First-principles data

formula  symmetry  case  method  computed band gap [eV]
ZnMgSb₂O₇  C2  -  HSE  3.67
LuSF  P4/nmm  -  r2SCAN+SOC  1.73
Zn₄MgSe₃Te₂  R3m  -2% (0001) biaxial strain  HSE  1.49
RhAuO₂  P6₃/mmc  -  PBEsol+DMFT  0.91
HgCdMgTe₃  Cm  -  HSEsol  1.38
NiBaPF  P4/nmm  +1.6% (001) biaxial strain  HISS  0.00
ordered In₀.₈Al₀.₂N  R3m  under uniaxial strain of -4.5% in the [11̄00] direction  HISS  1.65
In₂AgCuSe₂Te₂  P1  -  DFT-LDA  0.00